DFT results

| Formula | Case | Method | Remark | Result |
|---|---|---|---|---|
| Sr-doped rock-salt MgO (8 Sr replacing Mg in 16 formula units) | SQS, no configurational averaging, zero stress, space group: P1 | HSE06 on r2SCAN+rVV10 geometries | not checked against measurements | calculated band gap 4.36 eV |
| cubic zinc-blende Al0.67Sc0.33N with 8.33% of the cations substituted by B | fully relaxed Al28Sc16B4N48 supercell, one special quasi-random structure | r²SCAN | the same calculation in HSE06 missed its lab check | calculated band gap (counting any defect levels) 2.16 eV |
| polar orthorhombic (Pca21) HfO2 with Ti on 12.5% of the cation sites | stress-free, one quasi-random Hf28Ti4O64 cell, uniform polarization reversal through the tetragonal structure | HSE06 on r2SCAN+rVV10 geometries | the tetragonal structure is distorted | calculated band gap (at the transition state) 4.73 eV |
| Hf0.5Zr0.5O2 with the monoclinic P21/c structure and dual cation substitution by Al (9.38%) and P (9.38%) | fully relaxed Hf13Zr13Al3P3O64 supercell, one special quasi-random structure | r2SCAN+rVV10 | not checked against measurements | calculated band gap (counting any defect levels) 4.07 eV |